Calculated properties

Crystal	Space group	Method	Highest phonon frequency at Γ with the non-analytical term correction [cm⁻¹]
NiAsO3	P-31m	r²SCAN+U, with HSE06's ε∞	861